Calculated properties

r2SCAN with a full core hole gives the mean spectrum of 8 random O atoms in underdense amorphous InGaZnO$_{4}$ of density 4.75 g/cm³ (pristine, quenched model 4, 1 eV broadening, energies calibrated against the measured ZnO peak) (remark: such values missed their lab check; a learned potential made the glass) an oxygen K-edge photoabsorption onset (defined by σ reaching 0.25 Mb) of 531.66 eV, an O K-edge XAS intensity-weighted average energy (IWAE, 528–548 eV) of 538.52 eV and a position of the only O K-edge absorption peak of 534.4 eV.